DFT results

glassy Ge31Si22Te30Se17 | r²SCAN+rVV10 (remark: a learned potential made the glass; its conductivities tend to be high) | Cahill-Pohl minimum thermal conductivity at 300 K 0.35 W/(m K) | Cahill-Pohl minimum thermal conductivity at high temperature 0.35 W/(m K) | longitudinal speed of sound 2.86 km/s | transverse speed of sound 1.61 km/s
glassy 45SnO2-19.4Al2O3-18.6In2O3-17.1Ga2O3 (mol%) | r²SCAN+rVV10 (remark: a learned potential made the glass) | Cahill-Pohl minimum thermal conductivity at 300 K 1.1 W/(m K) | Cahill-Pohl minimum thermal conductivity at high temperature 1.3 W/(m K) | longitudinal speed of sound 5.85 km/s | transverse speed of sound 3.00 km/s